With HSE06 on r2SCAN geometries, we obtain for a Zn atom (bonded to 4 O; 2.24 Å from the defect) at two interstitial H from a split H2 (charge 0; as one H on metal and a hydroxyl; the metals nearest to either H are Zn at 1.7 Å, Zn at 1.8 Å, Zn at 2.2 Å, In at 2.6 Å and In at 2.8 Å) in amorphous InGaZnO_x (In/Ga/Zn molar ratio 2/1/3) (remark: such values missed their lab check; a learned potential made the glass) a C_Q(⁶⁷Zn) of 15.5 MHz. Calculations on a Zn atom (bonded to 4 O at 1.89 to 2.06 Å) in a-Ga-Zn-O (cation ratio Ga:Zn = 1:2) (no defects, quench #3) with r²SCAN (remark: such values missed their lab check; a learned potential made the glass) yield a C_Q(⁶⁷Zn) of -22.6 MHz and an asymmetry parameter η of the electric field gradient tensor of 0.37. With LAK on r2SCAN geometries, we obtain for a Zn atom (bonded to 4 O; 3.74 Å from the defect) at an O vacancy (charge +2; the missing O was bonded to 4 Zn; nearest metals Zn at 2.1 Å, Zn at 2.4 Å, Zn at 2.5 Å, Zn at 2.5 Å and Zn at 3.0 Å) in amorphous Ga-Zn oxide (Ga:Zn = 1:5) (remark: such values missed their lab check; a learned potential made the glass) a C_Q(⁶⁷Zn) of 33.8 MHz. With r²SCAN, we obtain for a Zn atom (bonded to 4 O; 2.45 Å from the defect) at an O vacancy with one H 3.9 Å away (charge -1; as H on metal; the missing O was bonded to 1 In and 3 Zn; the metals nearest to the vacant site are Zn at 1.5 Å, Zn at 1.7 Å, Zn at 1.8 Å, Zn at 2.6 Å and Zn at 2.9 Å) in a-In-Zn-O (cation ratio In:Zn = 1:3) (remark: such values missed their lab check; a learned potential made the glass; metals trap two of the electrons, and in HSE06 such forms are almost never as stable as charge +1) a C_Q(⁶⁷Zn) of 10.4 MHz and an asymmetry parameter η of the electric field gradient tensor of 0.10. Calculations on a Zn atom (bonded to 4 O; 3.66 Å from the defect) at interstitial H (charge -1; as H on metal; nearest metals Zn at 1.6 Å, Zn at 1.7 Å, Zn at 2.9 Å, Zn at 3.2 Å and Zn at 3.2 Å) in a-In-Zn-O (cation ratio In:Zn = 1:5) with HSE06 on r2SCAN geometries (remark: such values missed their lab check; a learned potential made the glass; usually not the lowest form at this charge; includes a lasting rearrangement of the glass) yield a C_Q(⁶⁷Zn) of 16.9 MHz. With r²SCAN, we obtain for a Zn atom (bonded to 4 O; 3.98 Å from the defect) at an O vacancy (charge +2; the missing O was bonded to 4 Zn; nearest metals Zn at 2.0 Å, Zn at 2.1 Å, Zn at 2.3 Å, Zn at 2.5 Å and Zn at 3.5 Å) in amorphous In-Zn oxide (In:Zn = 1:2) (remark: such values missed their lab check; a learned potential made the glass; includes a lasting rearrangement of the glass; the sign means little, as η is near 1) a C_Q(⁶⁷Zn) of 17.3 MHz and an asymmetry parameter η of the electric field gradient tensor of 0.96. With r²SCAN, we obtain for a Zn atom (bonded to 4 O; 3.90 Å from the defect) at an O vacancy (charge +2; the missing O was bonded to 2 Ga and 1 Zn; nearest metals Ga at 2.0 Å, Ga at 2.4 Å, Zn at 2.7 Å, Ga at 3.5 Å and Ga at 3.7 Å) in amorphous Ga-Zn oxide (Ga:Zn = 1:1) (remark: such values missed their lab check; a learned potential made the glass) a C_Q(⁶⁷Zn) of 5.1 MHz and an asymmetry parameter η of the electric field gradient tensor of 0.64.